Simulation summary

| Crystal | Symmetry | Theory | Result |
|---|---|---|---|
| Ba2Mg3AlGe4 | P-4m2 | r²SCAN | electrons per atom (filled shells, Ba 5p) 6.0; band centre from the Fermi level (filled shells, Ba 5p) -13.99 eV; electrons per atom (filled shells, Al 3p) 2.1; band centre from the Fermi level (filled shells, Al 3p) -4.30 eV; electrons per atom (filled shells, Ge 4s) 1.7; band centre from the Fermi level (filled shells, Ge 4s) -8.44 eV |
| BaSrAg2S2F2 | P4mm | r²SCAN | electrons per atom (filled shells, F 2p) 5.7; band centre from the valence band top (filled shells, F 2p) -4.82 eV |
| TlInPo2 | I4/mcm | r2SCAN+rVV10 | electrons per atom (filled shells, Tl 6s) 1.9; band centre from the valence band top (filled shells, Tl 6s) -5.20 eV; electrons per atom (filled shells, Tl 6p) 1.1; band centre from the valence band top (filled shells, Tl 6p) -3.62 eV; electrons per atom (filled shells, In 5s) 1.2; band centre from the valence band top (filled shells, In 5s) -5.48 eV |
| In2SnSiP4 | Fmm2 | r²SCAN | electrons per atom (filled shells, In 5s) 1.0; band centre from the Fermi level (filled shells, In 5s) -6.88 eV; electrons per atom (filled shells, In 5p) 1.7; electrons per atom (filled shells, Sn 5s) 1.7; band centre from the Fermi level (filled shells, Sn 5s) -6.45 eV; electrons per atom (filled shells, Sn 5p) 2.0 |
| Cs2Mn3Se4 | Ibam | r2SCAN+rVV10 | electrons per atom (filled shells, Cs 5p) 6.0; band centre from the valence band top (filled shells, Cs 5p) -8.39 eV; electrons per atom (filled shells, Mn 3d) 5.4; band centre from the valence band top (filled shells, Mn 3d) -2.43 eV; electrons per atom (filled shells, Se 4p) 5.1; band centre from the valence band top (filled shells, Se 4p) -2.20 eV |
| CuSbF7 | Imma | r2SCAN+U | electrons per atom (filled shells, Cu 3d) 9.1; band centre from the valence band top (filled shells, Cu 3d) -2.30 eV; electrons per atom (filled shells, Sb 5s) 0.6; band centre from the valence band top (filled shells, Sb 5s) -7.89 eV; electrons per atom (filled shells, Sb 5p) 0.8; band centre from the valence band top (filled shells, Sb 5p) -4.61 eV |
| Sc6GeTe2Se3 | C2/m | r²SCAN | electrons per atom (filled shells, Te 5s) 1.7; band centre from the Fermi level (filled shells, Te 5s) -12.67 eV; electrons per atom (filled shells, Te 5p) 4.7; band centre from the Fermi level (filled shells, Te 5p) -4.23 eV; electrons per atom (filled shells, Se 4p) 4.8; band centre from the Fermi level (filled shells, Se 4p) -5.06 eV |
| BaZnGa2 | R-3m | r²SCAN | electrons per atom (filled shells, Ga 4p) 2.7; band centre from the Fermi level (filled shells, Ga 4p) -2.47 eV |
| LaY2C6 | C2/m | r²SCAN | electrons per atom (filled shells, La 5d) 1.8; band centre from the Fermi level (filled shells, La 5d) -3.80 eV; electrons per atom (filled shells, La 4f) 0.2; band centre from the Fermi level (filled shells, La 4f) -2.66 eV; electrons per atom (filled shells, Y 4d) 1.7; band centre from the Fermi level (filled shells, Y 4d) -4.19 eV |
| HgPuO4 | P21/c | r2SCAN+U | electrons per atom (filled shells, O 2p) 4.5; band centre from the valence band top (filled shells, O 2p) -2.54 eV |
| NaPbVO5 | C2/c | r²SCAN | electrons per atom (filled shells, O 2p) 4.9; band centre from the valence band top (filled shells, O 2p) -1.79 eV |
| Y3Pt4Zn2 | C2/m | r²SCAN | electrons per atom (filled shells, Y 4d) 2.0; band centre from the Fermi level (filled shells, Y 4d) -3.00 eV; electrons per atom (filled shells, Pt 5d) 9.2; band centre from the Fermi level (filled shells, Pt 5d) -3.37 eV; electrons per atom (filled shells, Zn 3d) 10; band centre from the Fermi level (filled shells, Zn 3d) -7.35 eV |
| Ba3Ag4Bi4 | Immm | r2SCAN+rVV10 | electrons per atom (filled shells, Bi 6p) 4.3; band centre from the Fermi level (filled shells, Bi 6p) -2.28 eV |
| Y3Sb | P42/n | r2SCAN+rVV10 | electrons per atom (filled shells, Y 4d) 2.1; band centre from the Fermi level (filled shells, Y 4d) -1.38 eV; electrons per atom (filled shells, Sb 5s) 1.5; band centre from the Fermi level (filled shells, Sb 5s) -9.95 eV; electrons per atom (filled shells, Sb 5p) 3.8; band centre from the Fermi level (filled shells, Sb 5p) -3.29 eV |
| C18H12MnNO7 | P-1 | r2SCAN+rVV10 | electrons per atom (filled shells, C 2p) 2.6; band centre from the valence band top (filled shells, C 2p) -5.37 eV; electrons per atom (filled shells, O 2p) 4.4; band centre from the valence band top (filled shells, O 2p) -5.68 eV |
| Ba3Gd4O9 | R3 | r²SCAN | electrons per atom (filled shells, Ba 5p) 5.9; band centre from the valence band top (filled shells, Ba 5p) -11.09 eV; electrons per atom (filled shells, Gd 5d) 1.3; band centre from the valence band top (filled shells, Gd 5d) -1.95 eV; electrons per atom (filled shells, Gd 4f) 7.1; band centre from the valence band top (filled shells, Gd 4f) -1.92 eV |
| K8PaO6 | R-3 | r2SCAN+rVV10 | electrons per atom (filled shells, O 2p) 5.0; band centre from the Fermi level (filled shells, O 2p) -1.86 eV |
| Ca3Zn(SeO3)4 | I41/a | r²SCAN | electrons per atom (filled shells, Zn 3d) 9.9; band centre from the valence band top (filled shells, Zn 3d) -4.27 eV; electrons per atom (filled shells, Se 4p) 2.1; band centre from the valence band top (filled shells, Se 4p) -4.56 eV; electrons per atom (filled shells, O 2p) 5.0; band centre from the valence band top (filled shells, O 2p) -2.33 eV |
| Ni14IrGa | Amm2 | r²SCAN | electrons per atom (filled shells, Ni 3d) 8.8; band centre from the Fermi level (filled shells, Ni 3d) -2.26 eV; electrons per atom (filled shells, Ir 5d) 8.1; band centre from the Fermi level (filled shells, Ir 5d) -3.62 eV; electrons per atom (filled shells, Ga 4s) 1.2; band centre from the Fermi level (filled shells, Ga 4s) -8.15 eV |
| C4H10N2O10Zn | C2/c | r2SCAN+rVV10 | electrons per atom (filled shells, C 2p) 2.6; band centre from the valence band top (filled shells, C 2p) -4.80 eV; electrons per atom (filled shells, O 2p) 4.6; band centre from the valence band top (filled shells, O 2p) -3.51 eV |
| Ti4Sb2N | Pbam | r²SCAN | electrons per atom (filled shells, N 2p) 4.1; band centre from the Fermi level (filled shells, N 2p) -5.40 eV |
| La6MgCu2 | Immm | r²SCAN | electrons per atom (filled shells, La 5d) 2.4; band centre from the Fermi level (filled shells, La 5d) -1.15 eV; electrons per atom (filled shells, La 4f) 0.1; band centre from the Fermi level (filled shells, La 4f) -0.99 eV; electrons per atom (filled shells, Cu 3d) 9.6; band centre from the Fermi level (filled shells, Cu 3d) -3.36 eV |
| TiRh4Zn2Si | P4/mmm | r²SCAN | electrons per atom (filled shells, Si 3p) 2.9; band centre from the Fermi level (filled shells, Si 3p) -5.07 eV |
| NaSmCoWO6 | P21 | r2SCAN+U | electrons per atom (filled shells, Sm 5d) 1.2; band centre from the valence band top (filled shells, Sm 5d) -3.44 eV; electrons per atom (filled shells, Co 3d) 7.1; band centre from the valence band top (filled shells, Co 3d) -2.52 eV; electrons per atom (filled shells, W 5d) 3.0; band centre from the valence band top (filled shells, W 5d) -4.95 eV |